a wurtzite ZnO (0001) slab model (space group P63mc, 7 cation layers, no substrate) (2×2 cell, with 2 × (OH⁻ added on the positive face and H⁺ added on the negative face), doped with 1 Ga for Zn and 1 N for O per 36 Å² cell, dopants in the middle layers) was studied in r²SCAN+rVV10 (remark: not checked against measurements), where its mean effective coordination number of Ga equals 3.9, its mean bond length of Ga equals 1.889 Å, its mean Bader charge of Ga equals 1.78 e, its mean number of cations bound to N equals 4, its mean bond length of N equals 1.920 Å and its mean Bader charge of N equals -1.53 e.